{"compound": "atomic oxygen on Ir(211) at a preadsorbed hfac coverage of 1.6 nm⁻²", "system": "1.82 nm² cell, hfac: hexafluoroacetylacetonate", "method": "rev-vdW-DF2", "shortest bond from adsorbate O to surface Ir [Å]": 1.91}